Computed values

## SnSiS4 (space group I-4), on the lattice of GeSiS4
HSE06 results
calculated Eg: 3.24 eV

## Ta3Co3Rh2 intermetallic (space group Amm2)
SevenNet-0 (machine-learned potential) results
mean atomic volume: 14.1 Å^3/atom

## tantalum molybdenum nitride TaMo2N3 (space group R32)
r2SCAN results
density of states within about 0.2 eV of the Fermi energy: 0.507 states/eV per atom
direction-averaged Drude plasma frequency: 5.784 eV
ħω_p,ab: 5.516 eV
Drude ħω_p (c-axis component): 6.287 eV
directionally averaged resistivity–mean free path product: 7.689 10⁻¹⁶ Ω m²
basal-plane ρλ: 8.237 10⁻¹⁶ Ω m²

## Mg2Na2PAs (space group P4mm)
LAK results
remark: doubtful: the cell isn't fully relaxed
directional harmonic mean hole mass ⟨1/mh*⟩⁻¹: 0.472 m_e